MgSe₃Zn₂ [Cc] by G₀W₀@r2SCAN, before the exciton => calculated band gap by G0W0, before the exciton 3.32 eV
CaHg(CO3)2 [R-3] by G₀W₀@r2SCAN, before the exciton => calculated band gap by G0W0, before the exciton 4.59 eV
BaN₈OSi₆ [Imm2] by G₀W₀@r2SCAN, before the exciton => calculated band gap by G0W0, before the exciton 6.43 eV
Cd₄S₃Se [P4̄3m] by G₀W₀@r2SCAN, before the exciton => calculated band gap by G0W0, before the exciton 2.13 eV
monoclinic AlNbO4 [C2/m] by G₀W₀@r2SCAN, before the exciton => calculated band gap by G0W0, before the exciton 5.93 eV
MgCd2Se3 [Imm2] by G₀W₀@r2SCAN, before the exciton => calculated band gap by G0W0, before the exciton 2.59 eV
Be₂SeTe [I4̄2d] by G₀W₀@r2SCAN, before the exciton => calculated band gap by G0W0, before the exciton 3.48 eV
Cd₃HgSe₄ [P4̄3m] by G₀W₀@r2SCAN, before the exciton => calculated band gap by G0W0, before the exciton 1.14 eV
3R-AgInO₂ by G₀W₀@r2SCAN, before the exciton => calculated band gap by G0W0, before the exciton 1.84 eV
columbite O₂Ti by G₀W₀@r2SCAN, before the exciton => calculated band gap by G0W0, before the exciton 4.22 eV
Nb₂O₆Sr [P2₁/c] by G₀W₀@r2SCAN, before the exciton => calculated band gap by G0W0, before the exciton 4.87 eV
Ca7Hf12SnO32 [Cm] by G₀W₀@r2SCAN, before the exciton => calculated band gap by G0W0, before the exciton 4.94 eV
AgAsF₆O₂S [P2₁/c] by G₀W₀@r2SCAN, before the exciton => calculated band gap by G0W0, before the exciton 6.49 eV
Ca₂O₄Sn [Pbam] by G₀W₀@r2SCAN, before the exciton => calculated band gap by G0W0, before the exciton 5.23 eV
DyHfF7 [P21] by G₀W₀@r2SCAN, before the exciton (remark: 4f levels left out) => calculated band gap by G0W0, before the exciton 11.51 eV
Ca₄O₅Zn [I4] by G₀W₀@r2SCAN, before the exciton => calculated band gap by G0W0, before the exciton 5.47 eV
orthorhombic AgAlO₂ by G₀W₀@r2SCAN, before the exciton => calculated band gap by G0W0, before the exciton 2.85 eV